When ordered BaTe0.5S0.5 [R-3m] is calculated with r2SCAN+rVV10, the sulfur electric field gradient (Vzz) is -0.78 ×10²¹ V/m², the (Vxx − Vyy)/Vzz at the S site is 0.00, the magnitude of CQ(S) is 1.31 MHz and the highest ν_NQR(S) is 0.655 MHz. We ran r2SCAN on Sc2NiS [Cmcm] and found that its nickel electric field gradient (Vzz) is 4.25 ×10²¹ V/m², its (Vxx − Vyy)/Vzz at the Ni site is 0.68, its magnitude of CQ(Ni) is 16.7 MHz, its highest ν_NQR(Ni) is 8.96 MHz, its sulfur electric field gradient (Vzz) is 0.81 ×10²¹ V/m² and its (Vxx − Vyy)/Vzz at the S site is 0.73. When Y4PdPt5 [C2/m] is calculated with r2SCAN, the palladium electric field gradient (Vzz) is 8.25 ×10²¹ V/m², the (Vxx − Vyy)/Vzz at the Pd site is 0.70, the magnitude of CQ(Pd) is 132 MHz and the highest ν_NQR(Pd) is 36.6 MHz. When WSi [P213] is calculated with r2SCAN, the tungsten electric field gradient (Vzz) is -6.82 ×10²¹ V/m², the (Vxx − Vyy)/Vzz at the W site is 0.00, the silicon electric field gradient (Vzz) is -3.31 ×10²¹ V/m² and the (Vxx − Vyy)/Vzz at the Si site is 0.00. When HgZnSeS [R3m] is calculated with r2SCAN+rVV10, the zinc electric field gradient (Vzz) is -1.48 ×10²¹ V/m², the (Vxx − Vyy)/Vzz at the Zn site is 0.00, the magnitude of CQ(Zn) is 4.37 MHz, the highest ν_NQR(Zn) is 1.31 MHz, the selenium electric field gradient (Vzz) is 6.00 ×10²¹ V/m² and the (Vxx − Vyy)/Vzz at the Se site is 0.00. When YBiIrO6 [P-31c] is calculated with r2SCAN, the oxygen electric field gradient (Vzz) is 8.74 ×10²¹ V/m², the (Vxx − Vyy)/Vzz at the O site is 0.33, the magnitude of CQ(O) is 5.41 MHz and the highest ν_NQR(O) is 1.59 MHz. We ran r2SCAN on Zr2CAs [P63/mmc] and found that its zirconium electric field gradient (Vzz) is -1.11 ×10²¹ V/m², its (Vxx − Vyy)/Vzz at the Zr site is 0.00, its magnitude of CQ(Zr) is 4.72 MHz, its highest ν_NQR(Zr) is 1.42 MHz, its carbon electric field gradient (Vzz) is 0.15 ×10²¹ V/m² and its (Vxx − Vyy)/Vzz at the C site is 0.00. When AgAu6 [P4/mmm] is calculated with r2SCAN, the silver electric field gradient (Vzz) is -0.64 ×10²¹ V/m² and the (Vxx − Vyy)/Vzz at the Ag site is 0.00. When Ta4SiC2 [Cmcm] is calculated with r2SCAN, the silicon electric field gradient (Vzz) is 1.93 ×10²¹ V/m², the (Vxx − Vyy)/Vzz at the Si site is 0.70, the carbon electric field gradient (Vzz) is -0.95 ×10²¹ V/m² and the (Vxx − Vyy)/Vzz at the C site is 0.24. We ran r2SCAN on MgPdCuAu [Pmmm] and found that its magnesium electric field gradient (Vzz) is 0.48 ×10²¹ V/m², its (Vxx − Vyy)/Vzz at the Mg site is 0.97, its magnitude of CQ(Mg) is 2.30 MHz, its highest ν_NQR(Mg) is 0.610 MHz, its palladium electric field gradient (Vzz) is -5.75 ×10²¹ V/m² and its (Vxx − Vyy)/Vzz at the Pd site is 0.44. We ran r2SCAN on Sc3MgRu2 [P4/mmm] and found that its magnesium electric field gradient (Vzz) is -0.39 ×10²¹ V/m², its (Vxx − Vyy)/Vzz at the Mg site is 0.00, its magnitude of CQ(Mg) is 1.86 MHz, its highest ν_NQR(Mg) is 0.558 MHz, its ruthenium electric field gradient (Vzz) is 3.15 ×10²¹ V/m² and its (Vxx − Vyy)/Vzz at the Ru site is 0.00. When La2Ga6Al [P-3m1] is calculated with r2SCAN, the lanthanum electric field gradient (Vzz) is 1.27 ×10²¹ V/m², the (Vxx − Vyy)/Vzz at the La site is 0.00, the magnitude of CQ(La) is 6.35 MHz, the highest ν_NQR(La) is 1.36 MHz, the gallium electric field gradient (Vzz) is 5.82 ×10²¹ V/m² and the (Vxx − Vyy)/Vzz at the Ga site is 0.99. We ran r2SCAN on Cr2RuN [R3m] and found that its ruthenium electric field gradient (Vzz) is -3.06 ×10²¹ V/m², its (Vxx − Vyy)/Vzz at the Ru site is 0.71, its magnitude of CQ(Ru) is 34.0 MHz, its highest ν_NQR(Ru) is 9.44 MHz, its nitrogen electric field gradient (Vzz) is 0.67 ×10²¹ V/m² and its (Vxx − Vyy)/Vzz at the N site is 0.13. We ran r2SCAN on Hf3Co2In3 [P-62m] and found that its hafnium electric field gradient (Vzz) is 22.1 ×10²¹ V/m², its (Vxx − Vyy)/Vzz at the Hf site is 0.08, its magnitude of CQ(Hf) is 1802 MHz, its highest ν_NQR(Hf) is 386 MHz, its cobalt electric field gradient (Vzz) is 3.71 ×10²¹ V/m² and its (Vxx − Vyy)/Vzz at the Co site is 0.00. When MgAlSi [P4/nmm] is calculated with r2SCAN, the magnesium electric field gradient (Vzz) is -1.16 ×10²¹ V/m², the (Vxx − Vyy)/Vzz at the Mg site is 0.00, the magnitude of CQ(Mg) is 5.60 MHz, the highest ν_NQR(Mg) is 1.68 MHz, the aluminum electric field gradient (Vzz) is -0.09 ×10²¹ V/m² and the (Vxx − Vyy)/Vzz at the Al site is 0.00. We ran r2SCAN on Zr3SnO8 [I-42m] and found that its tin electric field gradient (Vzz) is 9.12 ×10²¹ V/m² and its (Vxx − Vyy)/Vzz at the Sn site is 0.00.